Computed values

Compound, System, Functional, Remark, Result
Pnnm CuSe2(010) on R-3c IrF3(10-14), -, r2SCAN+rVV10, -, shortest distance across 2.22 Å; interface dipole -2.11 eV
Cd (10-11) (P63/mmc)/CoO (100) (Fm-3m) interface, -, r2SCAN+rVV10, this method failed a lab check: work of separation, work of separation 0.98 J/m²
Cu2WS4 (001) (I-42m)/Cu3NbSe4 (100) (P-43m), -, r2SCAN+rVV10 with HSE06 band edges, -, valence offset (film less substrate) -1.14 eV; conduction offset (film less substrate) -0.99 eV
TiGe2 (010) (Fddd)/Ba5Sb4 (201) (Cmce) interface, -, r2SCAN+rVV10, -, shortest distance across 2.79 Å; interface dipole 1.97 eV
CuAu(101) on La2SiO5(−101) (X1 oxyorthosilicate structure), -, r2SCAN+rVV10 with HSE06 band edges, -, electron barrier 3.30 eV
film of CaGe2 on diamond (111), -, r2SCAN with HSE06 band edges, this method failed its lab check, electron barrier 3.94 eV; hole barrier 1.35 eV
"SrZr0.25Hf0.75O3/KTaO3 heterojunction, (001) orientation, at the in-plane lattice constant of SrZr0.25Hf0.75O3", -, a dielectric-dependent hybrid + SOC, this method failed a lab check: barrier for electrons, electron barrier from the first layer into the second -2.208 eV
Hf2N2S (0001) (P-3m1)/BaMg2Sb2 (0001) (P-3m1), -, r2SCAN+rVV10 with HSE06 band edges, -, valence offset (film less substrate) -1.41 eV; conduction offset (film less substrate) -0.83 eV
Cr (110) in contact with baddeleyite-structured ZrO2 (−111), -, r2SCAN+rVV10 with HSE06 band edges, -, electron barrier 1.10 eV
Ge(111)/PdGe(001) heterointerface with Se atoms occupying Ge sites, 1.2 x 10^14 cm^-2, HSE, the reference site may not be converged; an idealized interface; the same calculation in r2SCAN failed its lab check, segregation energy (from the interior of Ge) -2.43 eV; segregation energy (from the interior of PdGe) -1.48 eV; partition energy (inside PdGe less inside Ge) -0.95 eV
CuAu3 (110) (Pm-3m)/V3Sb (110) (Pm-3n) interface, -, r2SCAN+rVV10, -, work of separation 4.49 J/m²; shortest distance across 2.56 Å; contact potential 1.22 eV
film of Ni3B on GaN (10-10), -, r2SCAN with HSE06 band edges, this method failed its lab check, electron barrier 1.03 eV; hole barrier 2.12 eV